Computed values

C$_2$H$_3$BF$_4$LiN in No. 14 / HSE06 / calculated smallest valence-to-conduction band separation at the same k-point 8.88 eV / calculated fundamental gap including spin–orbit effects 8.87 eV
Sn$_3$W(PO$_4$)$_6$ in No. 146 / HSE06 / calculated smallest valence-to-conduction band separation at the same k-point 4.21 eV / calculated fundamental gap including spin–orbit effects 4.08 eV / calculated E$_g$^dir (with SOC) 4.10 eV
C9H8N12O8 in P-1 / r2SCAN+rVV10 / calculated smallest valence-to-conduction band separation at the same k-point 2.04 eV
molybdenum difluoride dioxide in No. 63 / HSE06 / calculated smallest valence-to-conduction band separation at the same k-point 5.49 eV / calculated fundamental gap including spin–orbit effects 4.30 eV
Tutton salt Cs$_2$Mg(SO$_4$)$_2$·6H$_2$O / HSE06 / calculated smallest valence-to-conduction band separation at the same k-point 6.94 eV / calculated fundamental gap including spin–orbit effects 6.94 eV
AuAlTe$_2$ in No. 1 / HSE06 / calculated smallest valence-to-conduction band separation at the same k-point 1.78 eV / calculated fundamental gap including spin–orbit effects 1.56 eV / calculated E$_g$^dir (with SOC) 1.67 eV
K$_2$MoBrCl$_6$ in No. 1 / HSE06 / calculated smallest valence-to-conduction band separation at the same k-point 1.39 eV
C$_{16}$H$_{17}$NO$_5$ in No. 2 / HSE06 / calculated smallest valence-to-conduction band separation at the same k-point 3.53 eV / calculated fundamental gap including spin–orbit effects 3.53 eV
SrAs in No. 187 / HSE06 / calculated smallest valence-to-conduction band separation at the same k-point 1.40 eV / calculated fundamental gap including spin–orbit effects 0.43 eV
CuZnP in C2 / HSE06 / calculated smallest valence-to-conduction band separation at the same k-point 1.53 eV / calculated fundamental gap including spin–orbit effects 0.26 eV / calculated E$_g$^dir (with SOC) 1.53 eV
NpOCl4 in I4/m / r2SCAN+rVV10 / calculated smallest valence-to-conduction band separation at the same k-point 1.67 eV / calculated fundamental gap including spin–orbit effects 1.34 eV
RbNaMg2P2 in P4mm / HSE06 / calculated smallest valence-to-conduction band separation at the same k-point 2.01 eV / calculated fundamental gap including spin–orbit effects 1.94 eV
KFe$_4$HC$_{13}$O$_{13}$ in No. 9 / HSE06 / calculated smallest valence-to-conduction band separation at the same k-point 2.70 eV / calculated fundamental gap including spin–orbit effects 2.69 eV
KGd(SeO$_4$)$_2$ in No. 164 / HSE06 / calculated smallest valence-to-conduction band separation at the same k-point 5.97 eV
Rb3SrZn2F9 in P-3m1 / HSE06 / calculated smallest valence-to-conduction band separation at the same k-point 7.08 eV / calculated fundamental gap including spin–orbit effects 7.07 eV
low-temperature trilithium arsenate / HSE06 / calculated smallest valence-to-conduction band separation at the same k-point 6.64 eV / calculated fundamental gap including spin–orbit effects 6.51 eV